Q: What does r2SCAN+rVV10 give for C13H14O5 [P21]?
A: The formation energy is -0.29 eV per atom.

Q: What does r²SCAN give for LaAu [Pnma]?
A: The formation energy is -0.90 eV per atom.

Q: What does r2SCAN+rVV10 give for C<sub>14</sub>H<sub>8</sub>O<sub>3</sub> [P2<sub>1</sub>2<sub>1</sub>2]?
A: The formation energy is -0.18 eV per atom.

Task: estimate the r2SCAN+U result for Li<sub>4</sub>Mn<sub>3</sub>Cr(PO<sub>4</sub>)<sub>4</sub> [Pm].
Answer: formation energy -2.50 eV per atom

Q: What does r2SCAN+rVV10 give for C14H8AgN5 [C2/c]?
A: The formation energy is 0.16 eV per atom.

Q: What does r²SCAN give for Ca<sub>2</sub>HoSbO<sub>6</sub> [R3]?
A: The formation energy is -2.94 eV per atom.

Q: What does r²SCAN give for Ac<sub>2</sub>H<sub>2</sub>SeS [P-3m1]?
A: The formation energy is -1.80 eV per atom.

Task: estimate the r²SCAN result for Rh<sub>4</sub>Ga<sub>3</sub>Ge [P4/mmm].
Answer: formation energy -0.61 eV per atom

Q: What does r²SCAN give for Ag<sub>2</sub>Zn<sub>5</sub>Ga [I4mm]?
A: The formation energy is 0.05 eV per atom.

Q: What does r2SCAN+rVV10 give for Ra<sub>3</sub>Ti<sub>2</sub>S<sub>7</sub> [I4/mmm]?
A: The formation energy is -2.00 eV per atom.

Task: estimate the r²SCAN result for Li<sub>2</sub>YScSe<sub>4</sub> [P2/m].
Answer: formation energy -1.89 eV per atom

Q: What does r2SCAN+U give for Fr2LiCeI6 [Fm-3m]?
A: The formation energy is -1.69 eV per atom.

Q: What does r²SCAN give for Y2CoRu3Si4 [P-4m2]?
A: The formation energy is -0.90 eV per atom.

Q: What does r²SCAN give for CuAmF<sub>6</sub> [Fm-3m]?
A: The formation energy is -2.86 eV per atom.

Task: estimate the r2SCAN+U result for LuPu<sub>2</sub>O<sub>4</sub> [Fd-3m].
Answer: formation energy -3.30 eV per atom

Q: What does r²SCAN give for La<sub>6</sub>Cu<sub>6</sub>O<sub>17</sub> [P312]?
A: The formation energy is -2.23 eV per atom.

Task: estimate the r2SCAN+U+rVV10 result for CsCaTiCl<sub>6</sub> [C2].
Answer: formation energy -2.27 eV per atom

Q: What does r²SCAN give for In<sub>8</sub>GaBi<sub>2</sub> [Immm]?
A: The formation energy is 0.03 eV per atom.

Q: What does r2SCAN+U+rVV10 give for Tl3In3CrCl8 [C2/m]?
A: The formation energy is -1.04 eV per atom.

Task: estimate the r²SCAN result for Sc<sub>6</sub>NiGe<sub>2</sub> [P-62m].
Answer: formation energy -0.61 eV per atom

Q: What does r²SCAN give for Sc2HfRh3Si3 [Amm2]?
A: The formation energy is -1.13 eV per atom.

Q: What does r2SCAN+rVV10 give for CsLiO [Cmce]?
A: The formation energy is -1.57 eV per atom.

Task: estimate the r²SCAN result for La<sub>5</sub>Mg<sub>3</sub> [P4/mmm].
Answer: formation energy -0.09 eV per atom

Q: What does r²SCAN give for SrMnN<sub>2</sub> [P2<sub>1</sub>/c]?
A: The formation energy is -0.81 eV per atom.